Computed values

PtAl (P213) was studied in PBEsol + non-self-consistent spin-orbit coupling on rescaled r2SCAN geometries (remark: not checked against measurements), where its bulk ballistic conductance per unit area along [111] at 300 K equals 0.202 ×10¹⁵ S/m².
Within r²SCAN, Ir (Fm-3m) (remark: not checked against measurements) is found to have a bulk ballistic conductance per unit area along [011] at 300 K of 2.01 ×10¹⁵ S/m².
Within RPBE on rescaled r2SCAN geometries, RhSi (P213) (remark: not checked against measurements) is found to have a bulk ballistic conductance per unit area along [100] at 300 K of 0.102 ×10¹⁵ S/m².
WSi2 (I4/mmm) was studied in r²SCAN (remark: not checked against measurements), where its bulk ballistic conductance per unit area along [1-1-1] at 300 K equals 0.152 ×10¹⁵ S/m².
Within PBEsol on rescaled r2SCAN geometries, RuAl (Pm-3m) (remark: not checked against measurements) is found to have a bulk ballistic conductance per unit area along [100] at 300 K of 1.28 ×10¹⁵ S/m².
Within r²SCAN, IrAl (Pm-3m) (remark: not checked against measurements) is found to have a bulk ballistic conductance per unit area along [100] at 300 K of 0.322 ×10¹⁵ S/m².